First-principles data

With HSE06-D3//r2SCAN+rVV10, we obtain for CH2 on hydroxylated α-Al2O3(0001) with 15.3 bridging OH per nm² (coverage 0.73 per nm², reacted: CH3 (with H from the surface, on O)) (remark: not checked against measurements; other products may be lower) an adsorption energy with surface reaction, referenced to the gas-phase molecule (exothermic negative) of -3.99 eV.
With vdW-DF2, we obtain for H2O2 adsorbate on TiN(111) capped with a saturated NH layer in place of the next N layer (coverage 1.08 per nm², reacted: split into O (on Ti) and OH2 (unbound), 1 O-O and 1 O-H bonds opened and 1 O-H bond formed) (remark: not checked against measurements; an idealized termination; other products may be lower) an adsorption energy with surface reaction, referenced to the gas-phase molecule (exothermic negative) of -4.67 eV.
Calculations on TiCl4 on clean Mo(110) (coverage 0.89 per nm², reacted: split into TiCl2 (on Mo) and 2 × Cl (on Mo), 2 Ti-Cl bonds opened) with rev-vdW-DF2 (remark: the same calculation in r2SCAN+rVV10 missed its lab check; other products may be lower) yield an adsorption energy with surface reaction, referenced to the gas-phase molecule (exothermic negative) of -3.78 eV.
With r2SCAN+rVV10, we obtain for Ru(EtCp)2 adsorbed on bare Ta(110) (coverage 0.81 per nm², reacted: split into RuC14H17 (on Ta) and H (on Ta), 3 Ru-C and 1 C-H bonds opened) (remark: this method missed its lab check; other products may be lower) an adsorption energy with surface reaction, referenced to the gas-phase molecule (exothermic negative) of -4.62 eV.
Calculations on AlCl3-adsorbed slab of hydroxylated β-Ga2O3(010) with 5.8 terminal OH and 5.8 bridging OH per nm² (coverage 0.73 per nm², reacted: split into AlCl2 (on O) and Cl (on Ga), 1 Al-Cl bond opened) with RPBE-D3//r2SCAN+rVV10 (remark: not checked against measurements; counts from the monomer, though the vapour can be largely dimers; other products may be lower) yield an adsorption energy with surface reaction, referenced to the gas-phase molecule (exothermic negative) of -2.56 eV.
With RPBE-D3//r2SCAN+rVV10, we obtain for N2O adsorbed on Si(100)-(2×1) with one NH2 and one H per dimer, all NH2 on the same side of the row (coverage 0.85 per nm², reacted: split into N2 (unbound) and O (on Si), 1 N-O bond opened) (remark: not checked against measurements; other products may be lower) an adsorption energy with surface reaction, referenced to the gas-phase molecule (exothermic negative) of -4.40 eV.
Calculations on ClF3 on am-HfO2 with a surface OH concentration of 6.7×10¹⁴ cm⁻² (coverage 0.84 per nm², reacted: split into FCl (unbound) and 2 × F (on Hf), 2 Cl-F bonds opened) with RPBE-D3//r2SCAN+rVV10 (remark: not checked against measurements; one small patch, and a learned potential made the glass; other products may be lower) yield an adsorption energy with surface reaction, referenced to the gas-phase molecule (exothermic negative) of -2.49 eV.
With RPBE, we obtain for adsorbed F2 on the distorted bare c-TaN(100) surface (coverage 0.65 per nm², reacted: split into 2 × F (on Ta), 1 F-F bond opened) (remark: the same calculation in r2SCAN+rVV10 missed its lab check; the thin slab distorts; the surface is metastable, as it has a lower form) an adsorption energy with surface reaction, referenced to the gas-phase molecule (exothermic negative) of -8.93 eV.
With HSE06-D3//r2SCAN+rVV10, we obtain for AlCl3(ads) on bare β-phase Si3N4(0001) (coverage 0.67 per nm², reacted: split into Al (on N) and 3 × Cl (on Si), 3 Al-Cl bonds opened) (remark: not checked against measurements; counts from the monomer, though the vapour can be largely dimers; the surface is metastable, as it has a lower form; other products may be lower) an adsorption energy with surface reaction, referenced to the gas-phase molecule (exothermic negative) of -6.29 eV.
With ωB97M-V//r2SCAN+rVV10, we obtain for InEt3 adsorbed on hydroxylated wurtzite ZnO(0001), with 5.6 bridging OH per nm² (coverage 0.92 per nm², reacted: split into InC4H10 (on O) and C2H5 (on Zn), 1 In-C bond opened) (remark: not checked against measurements; the slab has an unscreened polarization field; other products may be lower) an adsorption energy with surface reaction, referenced to the gas-phase molecule (exothermic negative) of -2.35 eV.
With rev-vdW-DF2//r2SCAN+rVV10, we obtain for CF2 adsorbed on α-cristobalite SiO2(101) with 2.4 OSiMe3 and 2.4 OH per nm² (coverage 0.61 per nm², reacted: CHF2 (with H from the surface, on C)) (remark: not checked against measurements; one of several forms of this termination; other products may be lower) an adsorption energy with surface reaction, referenced to the gas-phase molecule (exothermic negative) of -2.69 eV.
With HSE06-D3//r2SCAN+rVV10, we obtain for acetylacetone (enol) adsorbed on hydroxylated monoclinic ZrO2(-111), with 4.5 bridging OH per nm² (coverage 0.75 per nm², reacted: split into C5H7O2 (on Zr) and H (on O), 1 O-H bond opened) (remark: not checked against measurements; other products may be lower) an adsorption energy with surface reaction, referenced to the gas-phase molecule (exothermic negative) of -1.81 eV.
Calculations on SiH2Cl2 adsorbate on a clean amorphous InGaZnO4 substrate (coverage 0.86 per nm², reacted: split into SiH2Cl (on O and Zn) and Cl (on Ga), 1 Si-Cl bond opened) with rev-vdW-DF2//r2SCAN+rVV10 (remark: not checked against measurements; one small patch, and a learned potential made the glass; other products may be lower) yield an adsorption energy with surface reaction, referenced to the gas-phase molecule (exothermic negative) of -2.51 eV.
With r2SCAN+rVV10, we obtain for HF adsorbed on bare tetragonal W2N(001), of the β-Mo2N type (coverage 0.68 per nm², reacted: split into F (on W) and H (on W), 1 F-H bond opened) (remark: this method missed its lab check; the surface is metastable, as it has a lower form; other products may be lower) an adsorption energy with surface reaction, referenced to the gas-phase molecule (exothermic negative) of -2.70 eV.
Calculations on H2 adsorbed on the clean AlN(10-10) surface (coverage 1.08 per nm², reacted: split into H (on N) and H (on Al), 1 H-H bond opened) with HSE06-D3//r2SCAN+rVV10 (remark: not checked against measurements; other products may be lower) yield an adsorption energy with surface reaction, referenced to the gas-phase molecule (exothermic negative) of -1.46 eV.
With optB88-vdW, we obtain for CF on clean C54-TiSi2(001) (coverage 0.64 per nm², reacted: split into C (on Si and Ti) and F (on Ti), 1 C-F bond opened) (remark: not checked against measurements; the thin slab distorts; the surface is metastable, as it has a lower form; other products may be lower) an adsorption energy with surface reaction, referenced to the gas-phase molecule (exothermic negative) of -7.55 eV.
Calculations on ZnEt2 adsorbed on Si0.5Ge0.5(100)-(2×1), with one Cl on each dimer atom (coverage 0.82 per nm², reacted: split into ZnC2H5Cl (with Cl from the surface, on Cl) and C2H5 (on Ge), 1 Zn-C bond opened) with ωB97M-V//r2SCAN+rVV10 (remark: not checked against measurements; one random arrangement of the alloy; other products may be lower) yield an adsorption energy with surface reaction, referenced to the gas-phase molecule (exothermic negative) of -1.79 eV.
Calculations on B2H6 on clean Pt(111) (coverage 0.94 per nm², reacted: split into B2H3 (on Pt) and 3 × H (on Pt), 4 B-H bonds opened) with vdW-DF2 (remark: the same calculation in r2SCAN+rVV10 missed its lab check) yield an adsorption energy with surface reaction, referenced to the gas-phase molecule (exothermic negative) of -0.95 eV.
Calculations on H2S on clean Nb(110) (coverage 0.81 per nm², reacted: split into S (on Nb) and 2 × H (on Nb), 2 S-H bonds opened) with RPBE (remark: the same calculation in r2SCAN+rVV10 missed its lab check; other products may be lower) yield an adsorption energy with surface reaction, referenced to the gas-phase molecule (exothermic negative) of -4.62 eV.
Calculations on Si2H6 on clean W(110) (coverage 0.88 per nm², reacted: split into 2 × SiH3 (on W), 1 Si-Si bond opened) with vdW-DF2 (remark: the same calculation in r2SCAN+rVV10 missed its lab check; other products may be lower) yield an adsorption energy with surface reaction, referenced to the gas-phase molecule (exothermic negative) of -2.88 eV.
Calculations on AlMe2Cl adsorbed on bare CoSi2(111), ending in a Si-Co-Si trilayer (coverage 0.91 per nm², reacted: split into AlCH3Cl (on Co and Si) and CH3 (on Si), 1 Al-C bond opened) with r2SCAN+rVV10 (remark: not checked against measurements; counts from the monomer, though the vapour can be largely dimers; other products may be lower) yield an adsorption energy with surface reaction, referenced to the gas-phase molecule (exothermic negative) of -2.32 eV.
With rev-vdW-DF2, we obtain for CF2 adsorbed on the clean RuAl(110) surface (coverage 1.00 per nm², reacted: split into CF (on Ru) and F (on Al), 1 C-F bond opened) (remark: the same calculation in r2SCAN+rVV10 missed its lab check; other products may be lower) an adsorption energy with surface reaction, referenced to the gas-phase molecule (exothermic negative) of -4.33 eV.
Calculations on H2 on clean Rh(111) (coverage 1.01 per nm², reacted: split into 2 × H (on Rh), 1 H-H bond opened) with RPBE (remark: the same calculation in r2SCAN+rVV10 missed its lab check; other products may be lower) yield an adsorption energy with surface reaction, referenced to the gas-phase molecule (exothermic negative) of -0.76 eV.
With ωB97M-V//r2SCAN+rVV10, we obtain for O2 on 4H-polytype SiC(0001) whose top Si atoms each carry one H (coverage 1.02 per nm², reacted: split into 2 × OH (with H from the surface, on Si), 1 O-O bond opened) (remark: not checked against measurements; other products may be lower) an adsorption energy with surface reaction, referenced to the gas-phase molecule (exothermic negative) of -7.33 eV.